## InGa₂AsSb₂ (P3m1), -4.5% biaxial strain in the (10-10) plane
vdW-DF-cx results
computed E_g: 0.00 eV

## Cd₂MgTe₃ (cadmium magnesium telluride) (Imm2)
PBEsol+D3(BJ) results
computed E_g: 1.10 eV

## BaSrAl₂Ga₂O₈ (P3̄)
DSH results
computed E_g: 7.35 eV

## AuNO₂F₆ (P2/m), at 2 GPa
B3LYP results
computed E_g: 4.25 eV

## Cu3Sc3SeS5 (P31m)
HSE results
computed E_g: 1.17 eV

## 2H delafossite CuAlO₂, -0.8% biaxial strain in the (10-10) plane
WC results
computed E_g: 2.03 eV

## intermetallic MgYPdAg (F4̄3m)
TM results
computed E_g: 0.00 eV

## WPt2Ni2 (C2/m)
HSE results
computed E_g: 0.00 eV